{"compound": "β-Si3N4", "system": "N interstitial (N_i), charge -2, spin 1/2, about C1 symmetry, nucleus: Si with 4 N at 1.70 to 1.76 Å, 2.89 Å from the atom with the most spin", "method": "PBEsol on HSE06 geometries", "remark": "this charge is never the stable one; the isotropic part lacks core polarization", "²⁹Si Fermi contact term [MHz]": 3.01, "A_dip(²⁹Si) (A∥ = A_iso + 2A_dip) [MHz]": -0.57}